Simulation summary

With r²SCAN, we obtain for TiMoN (P4/nmm) a ⟨ε_2^inter⟩ (800–2500 nm) of 30.
Calculations on ZnMg2Y (Cmcm) with r²SCAN yield an elastic constant C44 of 38.0 GPa, an elastic constant C55 of 63.7 GPa and an elastic constant C66 of 47.9 GPa.
Calculations on Rh6Ga5Ge (Cmmm) with r²SCAN yield an interband part of Im ε(ω) at a photon energy of 0.5 eV of 30, an interband part of Im ε(ω) at a photon energy of 0.75 eV of 23, an interband part of Im ε(ω) at a photon energy of 1 eV of 21, an interband part of Im ε(ω) at a photon energy of 1.25 eV of 20, an interband part of Im ε(ω) at a photon energy of 1.5 eV of 15 and an interband part of Im ε(ω) at a photon energy of 2 eV of 15.
With r²SCAN, we obtain for Pt12Mn3Hf (P4/mmm) a plasma frequency ω_p of 4.24 eV, a square root of the mean-square Fermi velocity of 3.89 ×10⁵ m/s, a ρ_0λ product of 12.2 ×10⁻¹⁶ Ω m², a min. plasma freq. of 3.75 eV, a plasma frequency along the direction where it is highest of 4.47 eV and a best-axis ρλ of 11.1 ×10⁻¹⁶ Ω m².
With HSE06, we obtain for FrSbS2 (C2/c) a calculated direct gap E_g^dir of 2.60 eV, a calculated E_g (with SOC) of 2.56 eV and a calculated spin-orbit-corrected direct band-gap energy of 2.56 eV.
With r²SCAN, we obtain for Cu2GeTeS2 (Imm2) a magnitude of e²qQ/h at the Ge site of 20.5 MHz, a maximum germanium nuclear quadrupole resonance (NQR) frequency of 3.37 MHz, a principal component of the electric field gradient at the tellurium site of -48.9 ×10²¹ V/m², a tellurium electric field gradient (EFG) asymmetry parameter of 0.27, a principal component of the electric field gradient at the sulfur site of 13.2 ×10²¹ V/m² and a sulfur electric field gradient (EFG) asymmetry parameter of 0.07.
With r²SCAN, we obtain for La2Pd4CuSi3 (P-4m2) a plasma frequency ω_p of 4.26 eV, a square root of the mean-square Fermi velocity of 4.98 ×10⁵ m/s, a ρ_0λ product of 14.7 ×10⁻¹⁶ Ω m², a min. plasma freq. of 3.22 eV, a plasma frequency along the direction where it is highest of 4.70 eV and a best-axis ρλ of 12.1 ×10⁻¹⁶ Ω m².
Calculations on GaMnNb (Imma) with r²SCAN yield a Nb-4d N(E_F) per eV per Nb atom of 0.45, a Mn-3d N(E_F) per eV per Mn atom of 0.37, a Ga-4s N(E_F) per eV per Ga atom of 0.012 and a Ga-4p N(E_F) per eV per Ga atom of 0.11.
Calculations on ZrSiTe4 (Cmc2_1) with r²SCAN with spin–orbit coupling yield a spin-orbit-induced spin splitting in the valence band of 12 meV, an α (VB spin splitting) of 0.29 eV Å and a conduction-electron spin splitting of 3 meV.
Calculations on NaYGe2Br8 (P-1) with r²SCAN+rVV10 yield a principal component of the electric field gradient at the germanium site of -7.16 ×10²¹ V/m², a germanium electric field gradient (EFG) asymmetry parameter of 0.32, a magnitude of e²qQ/h at the Ge site of 33.9 MHz and a maximum germanium nuclear quadrupole resonance (NQR) frequency of 5.61 MHz.
Calculations on FeMo5W6 (P-1) with r²SCAN yield a net spin moment of 0.00 μB/atom.
Calculations on NaCl-type ytterbium monosulfide with r²SCAN yield a bulk modulus B of 68 GPa. Experimentally, it has a bulk modulus of 72 GPa (298 K).